DFT results

C40 TaGe2(0001) slab, 11.2 Å thick film | AM05 | density of states within about 0.2 eV of the Fermi level: 0.702 states/eV per atom
Ru-Ir compound RuIr, thin (0001)-oriented layer, t_film ≈ 9 Å, surface ∥ parent {0001}_hex, Rh replacing the outermost Ir | PBEsol | density of states within about 0.2 eV of the Fermi level: 1.206 states/eV per atom
Au(111) slab, 11.8 Å thick film | PBE+SOC | density of states within about 0.2 eV of the Fermi level: 0.319 states/eV per atom
iron nickel boride FeNiB2 in Pmn21, no. 31, (100)-oriented surface, 9.2 Å thick film | r2SCAN (remark: doubtful) | density of states within about 0.2 eV of the Fermi level: 0.351 states/eV per atom